| compound | symmetry | case | method | result |
|---|---|---|---|---|
| GdCdAl3 | I4mm, #107 | - | r²SCAN | volume 21 Å³/atom |
| KAg3BaS3 | P-6c2, #188 | - | r2SCAN+rVV10 | volume 26 Å³/atom |
| CuMn6AsTe5 | Amm2, #38 | - | r²SCAN | largest altermagnetic splitting 0.84 eV; mean altermagnetic splitting 0.193 eV; lead of the best altermagnetic order over the best other 22.1 meV per magnetic atom |
| LiMoF4 | P2/c, #13 | - | r2SCAN+U | magnetic moment 0.0 μB/atom |
| CdMn4O5 | R-3m, #166 | start: r²SCAN | spin-polarised G₀W₀@r2SCAN | margin from the conduction edge up to the lowest empty d level by G0W0 from r2SCAN 2.92 eV |
| Rb2CuMnCl6 | R-3m, #166 | - | r2SCAN+U+rVV10 | density 3.51 g/cm³; energy above competing phases 10 meV/atom; states at Fermi level 0.16 per eV per atom |
| Na2LuBiS4 | R-3m, #166 | - | r2SCAN+rVV10 | formation energy -1.5 eV/atom |
| Gd2MgAl2 | P4/mbm, #127 | - | r²SCAN | largest atomic moment 7.26 μB; magnetisation 0.00 T; size of the spin polarisation at Fermi level 0.0 %; lead of parallel spins over the best other order -32 meV per magnetic atom |
| NiF3 | Imma | - | r2SCAN+U | volume 15 Å³/atom |
| KCr2F6 | P4/mmm, #123 | - | r²SCAN | magnetic moment 0.8 μB/atom |
| SmPt2O4 | I41/a, #88 | - | PBE | density 11.23 g/cm³; energy above competing phases 10 meV/atom; states at Fermi level 0.45 per eV per atom |
| Tl2ZrBr6 | Fm-3m | - | HSEsol | volume 32 Å³/atom |